First-principles data

## TiTaCr4 (F-43m), +1% biaxial strain in the (110) plane
DFT-PBEsol results
remark: without LO-TO splitting
highest Γ-point phonon frequency: 420 cm^-1

## HfZrSiP (R3m)
DFT-r2SCAN results
density: 7.127 g/cm3
average nearest-neighbor distance ⟨dNN⟩: 2.636 Å
unit cell dimension a: 3.722 Å
unit-cell edge length c: 19.16 Å
mean distance d_avg of the 6 nearest atoms from the Si site: 2.741 Å